* GaAg5Zr [P4/mmm, No. 123]: SCAN+rVV10 mean atomic volume 18.5 Å³ per atom
* CaCsP [P4/nmm, No. 129], pressure: 8 GPa: r2SCAN static ε_r 9.3
* PtRbO6Cl [P312, No. 149], uniaxial strain ε = +1% along [0001]: r2SCAN lattice constant a 4.893 Å, unit cell dimension c 6.411 Å, theoretical density 5.147 g/cm³, mean NN distance 1.870 Å, shortest bond length from Pt to its first coordination sphere 1.985 Å, maximum first-shell bond length around platinum 1.985 Å
* AlGa2As3 [P3m1, No. 156], biaxially strained by +2.4% in the (0001) plane: PET-OMat-S (machine-learned potential) lowest optical phonon frequency at Γ (imaginary shown as negative) 38.48 1/cm
* Ru5TaSi4 [P4/mmm, No. 123], biaxially strained by -1.5% in the (110) plane: r2SCAN (remark: without LO-TO splitting) highest optical phonon frequency at Γ 475 1/cm
* LT-PtTiGe: PBEsol ΔH_f -0.90 eV per atom
* GaCo2Y2 [Immm, No. 71]: PBEsol+DMFT largest long-lived d-shell local moment in the paramagnetic state 0.242 Bohr magnetons, maximum equal-time d-shell moment 1.454 Bohr magnetons, quasiparticle mass enhancement 1.348
* Rh2LaAsP [I4mm, No. 107]: MS1 average DOS within approximately ±0.2 eV of the Fermi level 0.622 states/eV per atom